Simulation summary

[DFT-HSE06] N on O's site near the interface of amorphous Al2O3 on amorphous InGaZn4O7, 0.3 Å into the amorphous Al2O3 from interface 1, at a site bonded to 1 Al + 1 Ga + 2 Zn (remark: one site in one model): integrated spin density in charge state -1 = 0.00 Bohr magnetons, shortest interatomic distance from the N atom to a bonded neighbour, Ga, charge state -1 = 1.859 Å, intrinsic atomic orbital (IAO) partial charge of N in charge state -1 = -1.32 e
[DD-PBE0 on HSE06 geometries] 4H-SiC, germanium-on-silicon substitution complexed with a beryllium-on-silicon substitution (Ge_Si–Be_Si), 4H polytype, charge -1, spin 1/2, on the hexagonal site of Si and the hexagonal site of Si, about C1 symmetry, nucleus: Si with 4 C at 1.85 to 1.90 Å, 1.85 Å from the atom with the most spin, mean of 2 alike: spin-up minus spin-down electron count in the atom's Voronoi cell = 0.005 electrons
[ωB97X-D3(BJ)] the gas-phase ligand exchange MoBr4 + SiCl4 → MoBr3Cl + SiBrCl3: reaction entropy change ΔS at 298 K and a pressure of 1 bar = 26.6 J/(mol K), vibrational zero-point term in Δ_rH = -0.3 kJ/mol
[DFT-PBEsol] Ho-doped, O-deficient tetragonal Hf₀.₅Zr₀.₅O₂ (P42/nmc) with Ho on 12.5% of cation sites and compensating vacancies on 3.12% of O sites, 0 GPa, Hf₁₄Zr₁₄Ho₄O₆₂ quasirandom supercell, single configuration (remark: the same calculation in r2SCAN+rVV10 missed its lab check; the tetragonal cell is distorted, and is tetragonal only on average): ε_r^S (static, mean) = 35.5, lowest principal low-frequency permittivity at constant strain, electronic plus ionic = 26.4, intermediate principal static κ at fixed strain = 36.7, maximum principal value of the clamped static dielectric tensor (constant strain) = 43.6
[LAK on r²SCAN geometries] a-In–Ga–Zn–O with cation ratio In:Ga:Zn = 3:2:1, In atom (neighbours O at 2.05, 2.08, 2.09, 2.13 and 2.61 Å; nearest metal Ga at 3.18 Å; 2.47 Å from the defect) at an O vacancy (charge +2; the missing O was bonded to 2 In, 1 Ga and 1 Zn; nearest metals In at 2.5 Å, Zn at 2.5 Å, In at 2.6 Å, Ga at 3.1 Å and Ga at 3.1 Å) (remark: such values missed their lab check, which had only other elements; a learned potential made the glass): ¹¹⁵In quadrupolar coupling constant C_Q = -248 MHz, asymmetry η_Q of the quadrupole coupling tensor = 0.45
[G0W0@ωB97X-D3(BJ)//ωB97X-D3(BJ)] gaseous Nb(tBu)F4, name: (tert-butyl)tetrafluoroniobium (remark: not checked against measurements): binding energy of the occupied level numbered 7 from the HOMO, degenerate sets counted once = 14.7 eV, binding energy of the occupied level numbered 8 from the HOMO, degenerate sets counted once = 14.9 eV, binding energy of the occupied level numbered 9 from the HOMO, degenerate sets counted once = 15.3 eV, binding energy of the occupied level numbered 10 from the HOMO, degenerate sets counted once = 15.6 eV, binding energy of the occupied level numbered 11 from the HOMO, degenerate sets counted once = 15.6 eV, binding energy of the occupied level numbered 12 from the HOMO, degenerate sets counted once = 16.3 eV
[r²SCAN+rVV10] hydroxylated hexagonal La₂O₃(0001) surface with 10.0 OH/nm², band of the Hf-O stretch of O bonded to Hf and three La (mixed with the La-O stretch of O bonded to Hf and three La; one mode per cell) at the reacting site before the step O-H* + O-HfCl3* → (O)2HfCl2* + HCl (earlier: HfCl4 binds at O-H and loses Cl as HCl), slab model with a cell area of 1.2 nm² (remark: not checked against measurements; one of several forms of this termination): IR intensity per cell with the field normal to the surface = 88 km/mol
[r²SCAN ΔSCF] a-In–Ga–Zn–O with cation ratio In:Ga:Zn = 2:3:1, O atom (neighbours Ga at 1.90 Å (which has 3 O), In at 2.15 Å (6 O), In at 2.20 Å (5 O); 3.25 Å from the defect) at an O vacancy (charge 0; the missing O was bonded to 2 Ga and 1 Zn; nearest metals Ga at 1.6 Å, Ga at 1.7 Å, Zn at 2.7 Å, Ga at 3.4 Å and Zn at 3.5 Å) (remark: not checked against measurements; a learned potential made the glass): ΔBE(O 1s) relative to the O mean in the defect-free film = -0.68 eV
[r²SCAN+rVV10] α-cristobalite SiO₂(101) slab with 4.9 single Si–OH groups per square nanometer of surface, reaction O-H* + Si(OEt)4 + H2O → O-Si(OEt)3* + EtOH + H2O (first ligand exchange), computational cell spanning 1.63 nm^2: lower limit of the transition-state imaginary vibrational frequency = 873 cm^-1
[r²SCAN with HSE06 band edges] InAl3As4 (space group P-43m), interstitial Mo, an ordered alloy, in the growth that favours it most, with chemical potentials relative to the elements of -0.12 eV for Mo (remark: a lower state may be missing; not checked against measurements): defect formation energy of the +2 charge state for E_F at the valence band edge = 1.92 eV, defect formation energy of the +1 charge state for E_F at the valence band edge = 2.42 eV, defect formation energy of the 0 charge state for E_F at the valence band edge = 3.48 eV, midgap formation energy = 3.48 eV
[TASK on r²SCAN+rVV10 geometries] wurtzite Al₀.₆₇Sc₀.₃₃N(0001) capacitor with short-circuited Pt(111) electrodes, t = 8 cation planes, chain-ordered alloy with zigzag chains of the less abundant cation, fcc Pt lattice-matched to the film by strain, abrupt single-domain model, 1 ML Ti replacing the outermost electrode plane at the top interface, P toward the top interface (remark: the same calculation in HSE06 missed its lab check; an electrode reconstructed): electron Schottky barrier height with polarization pointing away from the interface = 2.18 eV, n-type Schottky barrier with polarisation pointing towards the interface = 1.22 eV, p-type Schottky barrier with polarisation pointing away from the interface = 1.54 eV, p-type SBH (polarization into the interface) = 2.50 eV
[rev-vdW-DF2] (111)-oriented bixbyite Y₂O₃ with a hydroxylated surface (bridging OH: 3.1 nm⁻²), band of the bend of OH bonded to three Y (the lower in wavenumber of 2 such; one mode per cell) at the reacting site before the step O-H* + SiMe3(NMe2) → O-SiMe3* + HNMe2, slab model with a cell area of 1.9 nm² (remark: not checked against measurements): IR intensity per cell with the field normal to the surface = 1.5 km/mol